La2CoPtO6 [P21/c], (010) surface, 5.8 Å film / HSE (remark: doubtful: it includes the strain energy of another functional's geometry) / surface energy: 1.2 J/m2
RhSnTe [P21/c], (010) surface, 9.9 Å film / PET-OMAD-S+D3(BJ) (machine-learned potential) / surface energy: 1.6 J/m2
rhombohedral Y₄Rh₂Au (101̄1) surface [R3̄m, rhombohedral], 4.1 Å thick / optB88-vdW (remark: doubtful: it includes the strain energy of another functional's geometry) / surface energy: 1.3 J/m2
AgCu3Al2 [P3m1], (11-20) surface, 6.9 Å film / r²SCAN / surface energy: 1.2 J/m2
MgCd4Se5 [Cm], (010) surface, 8.6 Å film / PET-OMat-S+D3(BJ) (machine-learned potential) / surface energy: 0.5 J/m2
orthorhombic zinc metatitanate (ZnTiO₃) [Cmc2₁, orthorhombic], (010) surface, 6.8 Å thick / r²SCAN / surface energy: 0.6 J/m2
tetragonal Mg₃Hg₂Se₅ (100) surface [I4̄m2, tetragonal], 6.4 Å thick / HSE / surface energy: 0.4 J/m2
Ca2PdH4 [I4/mmm], (100) surface, 7.0 Å film / PET-OMAD-S (machine-learned potential) / surface energy: 0.9 J/m2
Mg2HgZnSe4 [I-42m], (100) surface, 14.8 Å film / r²SCAN (remark: doubtful: it includes the strain energy of another functional's geometry) / surface energy: 0.8 J/m2
rhombohedral Mg₂Cd₃SSe₄ (112̄0) surface [R3m, rhombohedral], 4.2 Å thick / LDA / surface energy: 0.5 J/m2
cubic MgZrCo₂ (110) surface [Fm3̄m, cubic], 4.3 Å thick / PET-OMat-S (machine-learned potential) / surface energy: 1.6 J/m2
Y2FeGa6 [Fm-3m], (111) surface, 14.8 Å film / r²SCAN / surface energy: 1.1 J/m2
Ca4YSe5 [I4/mmm], (100) surface, 8.2 Å film / HSE (remark: doubtful: it includes the strain energy of another functional's geometry) / surface energy: 0.9 J/m2
orthorhombic TiTaMo₄ (010) surface [Cmmm, orthorhombic], 19.1 Å thick / HSE (remark: doubtful: it includes the strain energy of another functional's geometry) / surface energy: 4.4 J/m2
tetragonal SrCo₂GeP (100) surface [I4mm, tetragonal], 5.7 Å thick / HSE (remark: doubtful: it includes the strain energy of another functional's geometry) / surface energy: 1.5 J/m2
tetragonal Fe₅Co₃Pt₂ (110) surface [P4/mmm, tetragonal], 7.7 Å thick / r²SCAN / surface energy: 2.4 J/m2
tetragonal Sc₃Ni₂Ga (110) surface [P4/mmm, tetragonal], 11.2 Å thick / HISS (remark: doubtful: it includes the strain energy of another functional's geometry) / surface energy: 1.4 J/m2
CoPdNi2 [I-4m2], (100) surface, 3.6 Å film / HISS (remark: doubtful: it includes the strain energy of another functional's geometry) / surface energy: 1.4 J/m2
rhombohedral CoNiCu₃ (112̄0) surface [R3m, rhombohedral], 5.0 Å thick / r2SCAN+rVV10 (remark: doubtful: it includes the strain energy of another functional's geometry) / surface energy: 2.4 J/m2
Ti2CoIn [C2/m], (100) surface, 12.3 Å film / GGA-PBEsol / surface energy: 1.8 J/m2
rhombohedral Ca₄S₃ (101̄1) surface [R3̄m, rhombohedral], 3.4 Å thick / LDA (remark: doubtful: it includes the strain energy of another functional's geometry) / surface energy: 0.9 J/m2
orthorhombic Ru₂Ni (001) surface [Cmcm, orthorhombic], 6.3 Å thick / HSE (remark: doubtful: it includes the strain energy of another functional's geometry) / surface energy: 2.5 J/m2
monoclinic Pb₅Sn₂Se₇ (001) surface [C2/m, monoclinic], 9.5 Å thick / r²SCAN (remark: doubtful: it includes the strain energy of another functional's geometry) / surface energy: 0.2 J/m2
rhombohedral Ag₂Cu₄Al (112̄0) surface [R3m, rhombohedral], 6.8 Å thick / PET-OMat-S (machine-learned potential) / surface energy: 1.1 J/m2
SrHN [Cmcm], (001) surface, 13.6 Å film / TM / surface energy: 0.4 J/m2
Mg2ZnO3 [Cmc21], (100) surface, 9.8 Å film / rigid-ion Morse (force field) / surface energy: 1.3 J/m2
orthorhombic NiSn₂ (100) surface [Pnma, orthorhombic], 10.1 Å thick / MACE-MPA-0 (machine-learned potential) / surface energy: 0.7 J/m2
WNi3 [I4/mmm], (100) surface, 3.5 Å film / MEAM (force field) / surface energy: 2.1 J/m2
monoclinic NbPt₆Ni₂ (100) surface [C2/m, monoclinic], 5.5 Å thick / r²SCAN / surface energy: 1.9 J/m2
tetragonal LaPd₄Sn₂ (101) surface [I4/mcm, tetragonal], 11.7 Å thick / r²SCAN / surface energy: 1.2 J/m2
trigonal BaSrZn₂Sn₂ (112̄0) surface [P3̄m1, trigonal], 4.6 Å thick / optPBE-vdW (remark: doubtful: it includes the strain energy of another functional's geometry) / surface energy: 0.7 J/m2
orthorhombic ScNiAl₂ (001) surface [Cmcm, orthorhombic], 10.0 Å thick / SevenNet-0 (machine-learned potential) / surface energy: 1.5 J/m2